[MACE-MPA-0 (machine-learned potential)] PdPt3Ni4Ge2Ti2 (I4mm, no. 107) (remark: doubtful: the cell and its end members may not have kept one structure): energy of mixing from Pd2Ni2GeTi and Pt2Ni2GeTi in the P4mm structure = -18.24 meV/atom
[PET-OMat-S (machine-learned potential)] BaPt3 (R-3m, no. 166): bulk modulus = 72 GPa
[DFT-PBEsol] Mg2Hf2Pt3 (R3m, no. 160), neutral hafnium on the magnesium site (13-fold site), 28-atom host supercell: density of states within about 0.4 eV of the Fermi level = 0.540 states/eV per atom
[r2SCAN-L] delafossite copper indium oxide (R-3m, no. 166), rhodium substitutional on indium, site fraction 1/7 (remark: doubtful: it includes the strain energy of another functional's geometry): substitution energy = 1.98 eV
[PBEsol+D3(BJ)] InGaSe3 (C2/m, no. 12) (remark: doubtful: it includes the strain energy of another functional's geometry): formation energy = -0.42 eV/atom
[DFT-HSE06] Cs2MnF2Cl4 (I4/mmm, no. 139), neutral interstitial hydrogen, 36-atom host supercell: calculated widest gap near the Fermi level = 1.118 eV, calculated gap between filled and empty levels = 1.118 eV, net spin moment of the cell = 13 μB, largest spin moment on one atom = 2.930 μB
[DFT-r2SCAN] V7Rh (Im-3m), Ir substituting for Rh, 1 in 4: substitution energy = -0.82 eV
[BLYP] Ni2Si3 (P63/mmc), Al substituting for Ni, 1 in 12 (remark: doubtful: it includes the strain energy of another functional's geometry): substitution energy = 1.43 eV
[PET-OMAD-S (machine-learned potential)] SrCaPtAu (F-43m): lowest optical phonon at the zone centre (negative if imaginary) = 49.19 cm⁻¹
[DFT-PBEsol] Fe2Pt2Pd5 (C2/m, no. 12), (0 1 0) surface plane, 3.8-Å-thick slab: surface energy = 2.09 J/m2
[DFT-r2SCAN] In4Al2P3As3 (P3m1, no. 156), neutral indium on the phosphorus site (site 1 of 3), 48-atom host supercell: mean outward shift of the defect site's first shell of neighbours = 0.176 Å, largest shift of a host atom = 0.252 Å
[DFT-PBEsol] Zr4RuRh (P4/mmm, no. 123), (1 1 0) surface plane, 6.9-Å-thick slab (remark: doubtful): density of states within about 0.2 eV of the Fermi level = 1.116 states/eV per atom